Simulation summary

At the HSE06 with spin-orbit coupling level, Li8SrPb3Ge4S16 (I-4m2) shows a calculated band gap of 2.41 eV.

At the HSE06 level, Ag2CuAsS4 (I-42m) shows a net moment of 0.00 μB/atom.

According to r²SCAN, NaW2O5(AsO4) (P212121, No. 19) has a bulk modulus of 49 GPa.

At the HSE06+D3 level, Cs6Sb2Se7 (P21) shows a calculated band gap of 2.23 eV.

According to r2SCAN+U, NiGeO2 (P1) has a density of 5.40 g/cm³.

According to HSEsol, YWN3 (Pna21) has a net moment of 0.00 μB/atom.

According to r²SCAN, ScWRu2(110) surface (Fm-3m, No. 225) has a work function of 4.34 eV.

According to r²SCAN, SmRuGe (I4/mmm, No. 139) has a shear modulus of 50 GPa and a Young's modulus of 127 GPa.

According to r²SCAN, SrPtC4 (P6/mmm, No. 191) has a mean surface energy of the equilibrium shape of 0.58 J/m², a share of the equilibrium shape on its main form of face of 65 %, a flatness of the equilibrium shape of 6.42, an elongation of the equilibrium shape of 1, a sphericity of the equilibrium shape of 0.56 and a formation energy of a 5 nm particle of -0.130 eV per atom.

At the r²SCAN level, YNi4B (P6/mmm, No. 191) shows a bulk modulus of 174 GPa.

At the r²SCAN level, Pd2TiIn (Fm-3m) shows an energy of formation of -0.62 eV/atom.

At the r²SCAN level, Ca15Eu(O2)16 (C2, No. 5) shows a density of 3.53 g/cm³, an energy above competing phases of 85 meV/atom and a cohesive energy of 4.70 eV/atom.

At the r²SCAN level, V9Ru3Au4 (P4mm, No. 99) shows a net moment of 0.00 μB/atom.

At the r²SCAN level, CaZnHf2O6 (R-3, No. 148) shows a volume of 12.5 Å³/atom.

At the r2SCAN+rVV10 level, CsPd2S3 (R-3m) shows a density of 4.93 g/cm³, an energy above competing phases of 6 meV/atom and a cohesive energy of 3.90 eV/atom.

According to r2SCAN+rVV10, AgMgCdAlS4 (I-4, No. 82) has a volume of 22.3 Å³/atom.

At the r²SCAN level, Ir7Zn4Ge6 (Im-3m) shows a density of 13.14 g/cm³, an energy above competing phases of 145 meV/atom, a cohesive energy of 4.84 eV/atom and a states at Fermi level of 0.44 per eV per atom.

According to r²SCAN, V3Pt4 (I4/mmm, No. 139) has a density of 15.41 g/cm³, an energy above competing phases of 34 meV/atom, a cohesive energy of 5.87 eV/atom and a states at Fermi level of 0.73 per eV per atom.

At the r²SCAN level, Cu3Re2O9 (P-1, No. 2) shows a net moment of 0.07 μB/atom.

At the r2SCAN+rVV10 level, La3Bi5O8I4Cl4 (Cmm2, No. 35) shows a density of 7.00 g/cm³, an energy above competing phases of 36 meV/atom and a cohesive energy of 4.52 eV/atom.

At the r²SCAN level, the (10-12) surface of Ca2Y3Ge3 (P63/mcm) shows a work function of 3.39 eV.

At the optB86b-vdW level, RhBi (P4/nmm) shows a density of 10.31 g/cm³, an energy above competing phases of 126 meV/atom and a states at Fermi level of 0.36 per eV per atom. When RhBi (P63/mmc) is measured, the density is 12.65 g/cm³ (pycnometric).

At the r2SCAN+rVV10 level, KNa3Pt4As4S8 (P1, No. 1) shows a volume of 22.1 Å³/atom.

At the r2SCAN+rVV10 level, ThHf2S6 (P-31m) shows a density of 5.80 g/cm³, an energy above competing phases of 108 meV/atom and a cohesive energy of 6.11 eV/atom.

According to r2SCAN+rVV10, Ca2CuGa2As3 (P-6m2, No. 187) (elements: metals) has an energy of the cheapest swap of two unlike atoms of 1.55 eV.

According to PBEsol, Ac3MgIr (R3m, No. 160) has a net moment of 0.00 μB/atom.

According to r²SCAN, the (100) surface of La4PdGa12 (Im-3m) has a surface energy of 0.94 J/m2.

According to HSE06, Cs2Cu4ScReTe4Se4 (C2) has a calculated least direct gap of 0.81 eV and a calculated band gap with spin-orbit coupling of 0.75 eV.

At the r2SCAN+rVV10, against HSE06's band edges level, a H interstitial in CdZn4Te4S (Imm2, No. 44) shows a defect's deepest level, from the nearer band edge of 0.94 eV, a defect's donor level, below the conduction-band bottom of 0.94 eV, a defect's acceptor level, above the valence-band top of 1.07 eV and a formation energy of interstitial H⁺ at the valence-band top of 1.03 eV.

At the r²SCAN level, La3SmNi4(201) surface (Pm, No. 6) (nonmagnetic calculation) shows a surface energy of 0.93 J/m2.

At the r²SCAN level, Fe2O3 (Pbca, No. 61) shows a bulk modulus of 196 GPa. In the lab, Fe2O3 (hematite, R-3c) shows a bulk modulus of 199 GPa (diamond-anvil powder XRD).

At the r²SCAN level, Ca2CuAu2 (C2/c, No. 15) shows a calculated band gap of 0.00 eV.